{"compound": "the reaction IrO(chd)* → IrO* + chd* on Ir(111)", "system": "chd: 1,3-cyclohexadiene", "method": "harmonic transition-state theory on optB88-vdW//rev-vdW-DF2", "remark": "the same calculation in rev-vdW-DF2 missed its lab check on barriers; an adsorbate's ring lies on the surface, and has nearly left its metal", "log10 of the forward rate constant in s⁻¹ at 200 °C": -2.4, "log10 of the forward rate constant in s⁻¹ at 300 °C": 0.2, "log10 of the forward rate constant in s⁻¹ at 400 °C": 2.0}
{"compound": "intermediate in the aqueous oxidation of the Si-C bond of Si(OH)2F-CH3 (a cluster model of a low-k organosilicate) by H2O2", "system": "3 further explicit waters, etchant at 1 mol/L, multistep oxidation; at this point: adduct", "method": "ωB97M-V/SMD//B3LYP-D4", "Si-C Wiberg bond order (bond to the leaving group)": 0.76, "IAO net charge q(Si) of the central atom [e]": 1.82, "partial charge on the leaving carbon from intrinsic atomic orbital analysis [e]": -0.93}
{"compound": "monoclinic HfO2", "space_group": "P21/c", "system": "Ti on Hf's site next to interstitial F, charge -2, spin 1/2, about C1 symmetry, nucleus: O with 1 Ti at 1.97 Å and 2 Hf at 2.05 to 2.08 Å, 1.97 Å from the atom with the most spin", "method": "DD-PBE0 on HSE06 geometries", "isotropic ¹⁷O hyperfine constant A_iso [MHz]": 3.50, "A_dip(¹⁷O) (A∥ = A_iso + 2A_dip) [MHz]": -0.53, "¹⁷O CQ [MHz]": -1.26, "Voronoi atomic spin population ρ [electrons]": -0.002}
{"compound": "beta-Ga2O3", "space_group": "#12", "system": "C–vacancy complex (C_O–V_O), 3-fold Ga-coordinated O site (mean distance 1.91 Å) and 4-fold Ga-coordinated O site (mean distance 2.01 Å), total magnetic moment 1 μB for q = +1 and 0 μB for q = 0, metastable configuration for q = +1", "method": "r²SCAN", "remark": "one charge is never the lowest (negative U); the host also self-traps holes; such energies were too low in their lab check", "vertical emission energy for radiative hole capture at charge state 0 [eV]": 0.57, "vertical hole photoionization energy of the defect in charge state +1 [eV]": 2.82}
{"compound": "SiO2(101) (α-cristobalite, 4.9 single silanols/nm²)", "system": "reaction O-WF5* + AcOH → O-WF4(OAc)* + HF (co-reactant's ligand exchange; following O-H* + WF6 → O-WF5* + HF; the grafted W is bonded to one O of the surface), 1.63 nm² supercell", "method": "RPBE//r2SCAN+rVV10", "remark": "not checked against measurements", "reactant Ead (negative for exothermic adsorption) [eV]": -0.25, "ΔE from infinitely separated reactants to infinitely separated products [eV]": 0.62, "reaction energy ΔE at the best site sampled, with reactants and products at infinite separation [eV]": 0.72, "reaction energy from isolated reactants to adsorbed products (before desorption) [eV]": 0.61, "energy required to desorb the gaseous product [eV]": 0.01}
{"compound": "intermediate in the aqueous oxidation of the Si-As bond of SiH2(OH)-AsH2 (a cluster model of arsenic-doped silicon) by H2SO5", "system": "3 further explicit waters, etchant at 1 mol/L, its parts already together, multistep oxidation; at this point: with the bond whole after the oxidant has split", "method": "ωB97M-V/SMD//B3LYP-D4", "Si-As Wiberg bond order (bond to the leaving group)": 0.77, "IAO net charge q(Si) of the central atom [e]": 1.06, "partial charge on the leaving arsenic from intrinsic atomic orbital analysis [e]": 0.90}
{"compound": "a-InGaO (In:Ga = 1:1)", "system": "O atom (bonded to 2 In and 1 Ga; 3.79 Å from the defect) at interstitial H (charge +1; as a hydroxyl; nearest metals In at 2.5 Å, Ga at 2.5 Å, Ga at 2.7 Å, Ga at 3.1 Å and Ga at 3.1 Å)", "method": "HSE06 on r2SCAN geometries", "remark": "such values missed their lab check; a learned potential made the glass; includes a lasting rearrangement of the glass", "¹⁷O NMR quadrupolar coupling parameter C_Q [MHz]": 5.03}
{"compound": "polar Pca2_1 Hf0.5Zr0.5O2(001) slab between the (110) faces of two molybdenum electrodes shorted together", "system": "8 cation planes thick, ordered alloy, bcc Mo strained to fit the film, abrupt single-domain model, polarization counted from cubic fluorite, with Ta in place of the metal of the electrode's first plane at its top interface, at the bottom electrode", "method": "TASK on r2SCAN+rVV10 geometries", "remark": "the same calculation in r2SCAN+rVV10 missed its lab check; includes any change in the interface's bonding", "n-type Schottky barrier for P away from the electrode relative to P toward it [eV]": 0.07}